First-principles data

crystal & symmetry & case & method & remark & result \\
\hline
Zn2SnSiN4 & Pc & - & a search for surface states (r2SCAN+rVV10) & may differ on a face or cut of like energy & calculated energy range of the band gap covered by surface states 0.73 eV; calculated extent of occupied surface states into the band gap 0.32 eV; calculated extension of empty surface states into the gap from the conduction band edge 0.41 eV \\
ilmenite CdTiO3 & R-3 & face: (1 0 4) & a search for surface states (r2SCAN) & - & calculated energy range of the band gap covered by surface states 0.40 eV; calculated extent of occupied surface states into the band gap 0.11 eV; calculated extension of empty surface states into the gap from the conduction band edge 0.29 eV \\
ordered Mg$_{0.5}$Zn$_{0.5}$O & Pna2$_{1}$, orthorhombic & - & a search for surface states (r2SCAN) & may differ on a face or cut of like energy & calculated energy range of the band gap covered by surface states 0.43 eV; calculated extent of occupied surface states into the band gap 0.43 eV; calculated extension of empty surface states into the gap from the conduction band edge 0.00 eV \\
CdAg$_{2}$SiTe$_{4}$ & I$\bar{4}$, tetragonal & - & a search for surface states (r2SCAN+rVV10) & a learned potential puts a cut that couldn't be used 0.07 J/m² lower & calculated energy range of the band gap covered by surface states 0.13 eV; calculated extent of occupied surface states into the band gap 0.11 eV; calculated extension of empty surface states into the gap from the conduction band edge 0.03 eV \\
MgZrN2 & I41/amd & face: (1 0 0), atoms: as cut & a search for surface states (r2SCAN) & - & calculated energy range of the band gap covered by surface states 0.11 eV; calculated extent of occupied surface states into the band gap 0.11 eV; calculated extension of empty surface states into the gap from the conduction band edge 0.00 eV \\
Ga$_{2}$GeTe & I$\bar{4}$2d, tetragonal & face: (1 1 0), atoms: as cut & a search for surface states (r2SCAN) & - & calculated energy range of the band gap covered by surface states 0.69 eV \\
IrAgS$_{2}$ & P2$_{1}$/m, monoclinic & face: (0 0 1) & a search for surface states (r2SCAN+rVV10) & - & calculated energy range of the band gap covered by surface states 1.04 eV \\
Nd2Pt2O7 & Fd-3m & face: (2 1 1) & a search for surface states (r2SCAN) & may differ on a face or cut of like energy; 4f levels left out & calculated energy range of the band gap covered by surface states 1.41 eV \\
ZnCu$_{2}$SiTe$_{2}$Se$_{2}$ & C2, monoclinic & - & a search for surface states (r2SCAN) & - & calculated energy range of the band gap covered by surface states 0.86 eV \\
Zn$_{2}$LaPN$_{4}$ & I$\bar{4}$2m, tetragonal & face: (1 0 2) & a search for surface states (r2SCAN) & - & calculated energy range of the band gap covered by surface states 0.28 eV; calculated extent of occupied surface states into the band gap 0.10 eV; calculated extension of empty surface states into the gap from the conduction band edge 0.18 eV \\
γ-Ca$_{2}$GeO$_{4}$ & - & face: (1 0 0), atoms: as cut & a search for surface states (r2SCAN) & - & calculated energy range of the band gap covered by surface states 1.55 eV; calculated extent of occupied surface states into the band gap 0.28 eV; calculated extension of empty surface states into the gap from the conduction band edge 1.27 eV \\
Sn$_{2}$Ge$_{2}$O$_{7}$ & C2, monoclinic & face: (0 0 1), atoms: as cut & a search for surface states (r2SCAN) & - & calculated energy range of the band gap covered by surface states 2.11 eV \\